Computed values

When a Zn atom (bonded to 4 O; 2.97 Å from the defect) at an O vacancy holding one H (charge +1; as H on metal; the missing O was bonded to 1 Ga and 3 Zn; nearest metals Zn at 1.9 Å, Zn at 1.9 Å, Ga at 2.4 Å, Zn at 3.0 Å and Ga at 3.4 Å) in amorphous In-Ga-Zn oxide (In:Ga:Zn = 1:3:2) is calculated with HSE06 on r²SCAN geometries (remark: such values missed their lab check; a learned potential made the glass), the ⁶⁷Zn quadrupole coupling constant (C_Q) is 36.6 MHz.
We ran HSE06 hybrid DFT on the Ti–Hf complex (Ti(Zr)–Hf(Zr)) in m-zirconium dioxide (charge -2, spin 1, about C1 symmetry, nucleus: O with 2 Zr at 1.98 to 2.06 Å and 1 Ti at 2.15 Å, 2.15 Å from the atom with the most spin) and found that its isotropic hyperfine parameter a for ¹⁷O is 3.39 MHz, its A_dip(¹⁷O) (A∥ = A_iso + 2A_dip) is 0.34 MHz, its ¹⁷O quadrupole coupling constant is -0.53 MHz, its asymmetry parameter η is 0.67, its local spin population from Voronoi analysis is 0.040 electrons and its s contribution to the site's PAW-sphere spin magnetisation is -0.001 electrons.
We ran DD-PBE0 on HSE06 geometries on the Al–Al complex (Al(Sn)–Al(Sn)) in rutile tin dioxide (charge 0, spin 1, about C1 symmetry, nucleus: Sn with 6 O at 2.02 to 2.23 Å, 3.74 Å from the atom with the most spin) and found that its local spin population from Voronoi analysis is -0.006 electrons.
When AlN with dual cation substitution by Be (8.33%) and Hf (8.33%) in the layered-hexagonal (h-BN-type) phase, layers held planar (zero stress, one Al40Be4Hf4N48 special quasirandom structure (SQS)) is calculated with HSE06 on r²SCAN+rVV10 geometries (remark: not checked against measurements), the E_VBM − E_VBM(wurtzite), aligned at the anions is 1.10 eV and the conduction-band offset relative to the wurtzite phase, aligned at the anions is 0.51 eV.
We ran DFT (PBEsol) on an isolated Sb adatom at the A-type step (square microfacet) of Zn(0001) and found that its energy at the lower step edge relative to the terrace is -1.063 eV.
When Gd on Zn's site in MgZn7Se8 in F-43m (an ordered alloy, on the 4b site with 4 Se neighbours at a mean 2.47 Å) is calculated with DD-RSH-CAM + a hydrogenic model with r²SCAN's band mass (remark: this method missed its lab check; 4f levels left out), the E(+/0) - E_VBM is 3.18 eV and the E_CBM - E(+/0) is 0.02 eV.
We ran harmonic transition-state theory on optB88-vdW//rev-vdW-DF2 on the reaction IrCp(CO)2* → Ir(CO)2* + (Cp)* on Ir(111) precovered with 1.2 (Cp) per nm² (A = 1.61 nm²) (remark: the same calculation in rev-vdW-DF2 missed its lab check on clean surfaces' barriers; may be too fast, as any rise to the separated fragments isn't counted) and found that its log10 of the reactive sticking coefficient at 300 °C, neglecting site blocking by the layer is 0.0.
When a surface O atom (bonded to 2 La, and to Zr of the adsorbate; 0.1 Å below the adsorbate-free surface's top heavy atom) beside the adsorbed product of the step O-H* + O-Zr(C5H5)(NMe2)2* → (O)2Zr(C5H5)(NMe2)* + HNMe2 (earlier: ZrCp(NMe2)3 binds at O-H and loses NMe2 as HNMe2) on hydroxylated hexagonal La2O3(0001) surface at a coverage of 10.0 OH nm⁻² (adsorbed at an areal density of 0.83/nm²) is calculated with PBEsol ΔSCF on r²SCAN+rVV10 geometries (remark: its lab check passed, but had no case like this; one of several forms of this termination; the surface is metastable, as it has a lower form; the product may have lower forms; a little less sure, as it converged slowly), the binding energy Eb of the oxygen 1s level with respect to the vacuum level of the surface without adsorbates (calibrated to one measured line) is 532.63 eV.
We ran r²SCAN+rVV10 on the reaction O-H* + GaMe3 → O-GaMe2* + CH4 (first ligand exchange) on OH-functionalized amorphous InGaZnO4 (6.9 groups/nm²) (simulation cell of area 1.16 nm²) (remark: one patch of a glass that a learned potential made; charges from the smooth valence density) and found that its Bader charge on the reacting H atom in the transition state is 0.43 e, its Bader charge on the reacting Ga atom in the transition state is 1.42 e and its Bader charge on the reacting C atom in the transition state is -0.45 e.
We ran r²SCAN+rVV10 on AlN with dual cation substitution by Be (8.33%) and Si (8.33%) in the layered-hexagonal (h-BN-type) phase, layers held planar (zero stress, one Al40Be4Si4N48 special quasirandom structure (SQS)) (remark: not checked against measurements) and found that its ΔE relative to wurtzite is 241.5 meV per formula unit.
When an additional indium atom in the amorphous Ru80P20 matrix (inserted into the largest voids, then relaxed, average over sites) is calculated with PBEsol on r²SCAN geometries (remark: the same calculation in r2SCAN missed its lab check; a learned potential made the glass; other atoms move most in some hops; single hops understate the barrier to diffusion), the energy barrier of the most facile single hop is 1.57 eV.
When an O atom (bonded to 1 In and 3 Zn; 2.88 Å from the defect) at an O vacancy holding one H (charge -1; as H on metal; the missing O was bonded to 2 In and 2 Zn; nearest metals Zn at 1.9 Å, In at 1.9 Å, Zn at 2.4 Å, In at 2.6 Å and Zn at 3.0 Å) in amorphous In-Zn oxide (In:Zn = 1:2) is calculated with r2SCAN meta-GGA (remark: not checked against measurements; a learned potential made the glass; it may ionize in a larger cell; metals trap two of the electrons, and in HSE06 such forms are almost never as stable as charge +1; without the cell's charged background, about 0.2 eV higher per unit of positive charge; with the core hole its sign may differ), the O 1s XPS binding energy shift (initial-state approximation) referenced to the mean of all O sites in the defect-free film is -0.29 eV and the initial-state ΔBE(O 1s) vs. the same atom without the defect is 0.05 eV.
We ran LAK ΔSCF on r²SCAN geometries on an O atom (neighbours Ga at 1.79 Å (which has 4 O), Zn at 1.96 Å (4 O), Zn at 1.99 Å (4 O)) in amorphous Ga-Zn-O with Ga:Zn = 1:1 (defect-free quenched configuration #4) (remark: not checked against measurements; a learned potential made the glass) and found that its EB(O 1s) − ⟨EB(O 1s, defect-free film)⟩ is -0.55 eV.
We ran DFT (PBEsol) on the band of the scissor of NH2 bonded to Si (2 modes per cell) at the reacting site before the step N-H* + Hf(NEtMe)4 → N-Hf(NEtMe)3* + HNEtMe on Si(100)-(2×1), with one NH2 and one H on each dimer, and every NH2 on the same side of the row (1.2 nm² cell) (remark: not checked against measurements; rough, from few k-points) and found that its integrated IR absorption intensity per cell, summed over both in-plane polarisations is 19 km/mol.
We ran binary-encounter-Bethe (BEB) theory on G0W0 levels//ωB97X-D3(BJ) on gaseous BH3(NHMe2) (name: (dimethylamine)trihydridoboron) (remark: not checked against measurements) and found that its ⟨σ_ion v⟩ for Maxwellian electrons at kT_e = 2 eV is 2.5e-16 m³/s, its ⟨σ_ion v⟩ for Maxwellian electrons at kT_e = 3 eV is 2.2e-15 m³/s, its ⟨σ_ion v⟩ for Maxwellian electrons at kT_e = 5 eV is 1.5e-14 m³/s and its ⟨σ_ion v⟩ for Maxwellian electrons at kT_e = 10 eV is 8.1e-14 m³/s.
When the gas-phase reaction Ta(CH3O)(CH3)3Cl + CH3OH → Ta(CH3O)2(CH3)3 + HCl is calculated with r²SCAN-D4//ωB97X-D3(BJ) (remark: the same calculation in ωB97M-V missed its lab check on activation energies; the saddle lies below the separated products), the activation enthalpy ΔH‡ at 298 K for the singlet pathway from isolated reactants is 1.8 kJ mol⁻¹.
When the gas-phase dissociation Mn(OH)(hfac) → Mn(hfac) + OH (hfac: hexafluoroacetylacetonato) is calculated with r²SCAN-D4//ωB97X-D3(BJ) (remark: not checked against measurements), the D_0 is 4.21 eV.
We ran r2SCAN meta-GGA on F on O's site next to a vacancy of O in ZrSiO4 in I41/amd (in its lowest form at each charge) (remark: not checked against measurements) and found that its lowest diagonal component of the elastic dipole tensor in its principal axes, for charge state +1 and a Fermi level at the valence band edge (positive if it swells the crystal) is -8.2 eV, its P2 (principal elastic dipole components ordered P1 ≤ P2 ≤ P3, positive = expansive), q = +1, EF = E_VBM is -3.7 eV and its elastic dipole tensor, max. principal value (q = +1, EF at VBM, > 0 for expansion) is 0.0 eV.
We ran rev-vdW-DF2 on the formation of 2 NH2* from N2H4* on Rh(211) at a precoverage of 9.4 NH nm⁻² (A = 1.07 nm²) (remark: not checked against measurements) and found that its reaction energy at infinite separation of the adsorbed species is -1.40 eV.
We ran HISS on interstitial H near the interface of orthorhombic Hf0.5Zr0.5O2(100) on amorphous SiO2 (6.4 Å into the amorphous SiO2 from interface 1, bonded to 1 O at charge +1, bonded to 1 Si at charge -1) (remark: one site in one model; a metastable level in HSE06; the H stays a proton, with its electrons on the stack's own atoms; its depth differs with its charge; the same calculation in HSE06 missed its lab check) and found that its (0/-1) charge transition level above the VBM of orthorhombic Hf0.5Zr0.5O2 is 4.56 eV.
When an O atom (bonded to 1 In and 3 Zn at 1.88 to 2.30 Å) in amorphous In-Zn-O with In:Zn = 1:5 (defect-free quenched configuration #3) is calculated with HSE06 on r²SCAN geometries (remark: such values missed their lab check; a learned potential made the glass), the ¹⁷O quadrupole coupling constant (C_Q) is 2.96 MHz.
We ran RPBE ΔSCF on r²SCAN+rVV10 geometries on a C atom (in C14H18Ru; bonded to 3 H and C; one of 2 alike) of reacted Ru(EtCp)2 (rearranged) on clean Ru(0001) surface (adsorbed at an areal density of 0.99/nm²) (remark: not checked against measurements; other products may be lower; the hole is probably overscreened in this small cell; a charge-transfer final state, so the main line may lie higher) and found that its core-level C 1s binding-energy shift (relative to C bonded to 3 H and C in gaseous Ru(EtCp)2, after adding the adsorbate-free surface's work function) is 0.12 eV.
When gaseous SiFBr2I (name: dibromofluoroiodosilane) is calculated with binary-encounter-Bethe (BEB) theory on G0W0 levels//ωB97X-D3(BJ) (remark: not checked against measurements), the total electron impact ionisation cross-section at 100 eV is 15.8 Å², the total electron impact ionisation cross-section at 200 eV is 12.0 Å², the total electron impact ionisation cross-section at 500 eV is 6.83 Å² and the total electron impact ionisation cross-section at 1000 eV is 4.09 Å².
We ran ωB97M-V//ωB97X-D3(BJ) on the gas-phase H/Cl exchange between tungstenocene dihydride and BCl3, forming Cp2WHCl and BHCl2 and found that its Eckart tunnelling factor κ at 100 °C for the highest TS is 1.1, its Eckart tunnelling factor κ at 200 °C for the highest TS is 1, its Eckart tunnelling factor κ at 300 °C for the highest TS is 1 and its Eckart tunnelling factor κ at 400 °C for the highest TS is 1.